Simulation summary

| Crystal | Case | Method | Remark | Result |
|---|---|---|---|---|
| (NH2 + H)/Si(100)-(2×1) (1 NH2 and 1 H per dimer, all NH2 on the same side of the row) | reaction Si-H* + RuO4 → Si-(RuO4·H)*, 1.18 nm² cell, gas at 10 Pa | transition-state theory on r2SCAN+rVV10 | this method missed its lab check on sticking probabilities; a lower path may exist; a lower, reacted state exists | log10 of the reverse rate constant in s⁻¹ (250 °C) -19.8; log10 of the reaction probability per collision (250 °C) 0.0 |
| methylated amorphous SiO2 (a model of SiOCH), with 2.8 Si-CH3 and 1.4 OH per nm² | reaction O-[C3H9Si]* + Mn(iPr-amd)2 → O-Mn(iPr-amd)* + [C3H9Si]iPr-amd (Mn(iPr-amd)2 = bis(N,N'-diisopropylacetamidinato)manganese) at a full inhibitor layer of (dimethylamino)trimethylsilane (bound by SiMe3(NMe2) + H* → SiC3H9* + C2H7N; 0.7 per nm²), 1.45 nm² cell, gas at 10 Pa | transition-state theory on optB88-vdW//r2SCAN+rVV10 | not checked against measurements; one patch of a glass that a learned potential made; the slab may have a lower form; with estimated vibrations | log10 of the net rate per site in s⁻¹, ignoring competing reactions (150 °C) -18.1; log10 of the net rate per site in s⁻¹, ignoring competing reactions (250 °C) -15.8; log10 of the net rate per site in s⁻¹, ignoring competing reactions (350 °C) -14.3 |
| pristine Cu(111) | reaction Mo(PhEt)2 → MoC8H10* + C8H10* (Mo(PhEt)2 = bis(ethylbenzene)molybdenum), 1.48 nm² cell, gas at 10 Pa | transition-state theory on rev-vdW-DF2//r2SCAN+rVV10 | this method missed its lab check on sticking probabilities; crowded by its periodic images; the adsorbed molecule is an ion; the path was followed in a higher electronic state; the saddle may be that of another motion; with estimated vibrations | Arrhenius activation energy of the reaction from the adsorbed state (250 °C) 1.51 eV; log10 of the rate constant of the reaction from the adsorbed state in s⁻¹ (250 °C) -1.8 |
| pristine W(110) | reaction HfCp2Cl2 → Hf(C5H5)2Cl* + Cl* (HfCp2Cl2 = dichlorobis(cyclopentadienyl)hafnium) at a full inhibitor layer of aniline (bound by aniline → C6H6N* + ½ H2; 2.7 per nm²), 1.48 nm² cell | optB88-vdW//r2SCAN+rVV10 | not checked against measurements; the top may be a constrained point on the way into the layer | transition-state energy (relative to the separated reactants) -0.77 eV |
| a-HfO2 (6.7 OH/nm²) | reaction O-H* + Hf(OiPr)4 → O-Hf(OiPr)3* + iPrOH (Hf(OiPr)4 = tetraisopropoxohafnium) at a full inhibitor layer of aniline (bound by aniline + OH* → C6H6N* + H2O; 4.2 per nm²), less one molecule per cell,, 1.19 nm² cell | rev-vdW-DF2//r2SCAN+rVV10 | not checked against measurements; crowded by its periodic images; from a constrained structure, not a true saddle; one patch of a glass that a learned potential made; the true top may be higher | activation barrier (from the adsorbed state) 0.93 eV |
| clean TiN(100) surface | reaction WCl5 → WCl4* + Cl* at a full inhibitor layer of aniline (bound by aniline → C6H6N* + ½ H2; 4.5 per nm²), 1.78 nm² cell, gas at 10 Pa | transition-state theory on rev-vdW-DF2//r2SCAN+rVV10 | not checked against measurements; from a constrained structure, not a true saddle; the top may be a constrained point on the way into the layer; with estimated vibrations | log10 of the reverse rate constant in s⁻¹ (400 °C) 6.1 |
| pristine Ru(0001) | HfCl4 adsorbed on a full inhibitor layer of 1,3-diisopropylimidazol-2-ylidene (bound by IiPr → C9H15N2* + ½ H2; 1.9 per nm²), 1.57 nm² cell, gas at 10 Pa | transition-state theory on optB88-vdW//r2SCAN+rVV10 | not checked against measurements; with estimated vibrations | log10 of the equilibrium fractional coverage by the intact molecule, ignoring reactions (250 °C) -7.6 |